Computed values

Within r2SCAN+rVV10, Ge2Sb2Se5 (space group P-3m1) is found to have a Bader partial charge averaged over Ge sites of 0.72 e, a Bader partial charge averaged over Sb sites of 0.97 e and a Bader partial charge averaged over Se sites of -0.68 e. Within r2SCAN meta-GGA, TiMnCo (space group Imma) is found to have a 11 component of the elastic stiffness tensor in Voigt notation of 218 GPa, a 12 component of the elastic stiffness tensor in Voigt notation of 42.5 GPa, a 13 component of the elastic stiffness tensor in Voigt notation of 71.4 GPa, a 22 component of the elastic stiffness tensor in Voigt notation of 288 GPa, a 23 component of the elastic stiffness tensor in Voigt notation of 103 GPa and a 33 component of the elastic stiffness tensor in Voigt notation of 234 GPa. In2ZnLa3 (space group P-3m1) was studied in r2SCAN meta-GGA, where its number of electrons in occupied 5s states per In atom equals 1.2, its indium 5s band centre (filled states only, Fermi level at zero) equals -5.29 eV, its number of electrons in occupied 5p states per In atom equals 2.1 and its indium 5p band centre (filled states only, Fermi level at zero) equals -1.32 eV. Within r2SCAN+rVV10, K2CuIn3Se6 (space group C2/c) is found to have a number of electrons in occupied 3p states per K atom of 6.0, an occupied K 3p band centre relative to the VBM of -13.97 eV, a number of electrons in occupied 3d states per Cu atom of 9.8, an occupied Cu 3d band centre relative to the VBM of -1.16 eV, a number of electrons in occupied 5s states per In atom of 1.0 and an occupied In 5s band centre relative to the VBM of -6.31 eV.